Compound & Symmetry & System & Theory & Theoretical energy band gap [eV] \\
\hline
Ca₂InLaSi & I4mm & (001)-plane biaxial strain: -1.5%, cell clamped out of plane & DFT-HSE06 & 0.0 \\
Hf2RuPdP2 & P-4m2 & - & B1WC & 1.4 \\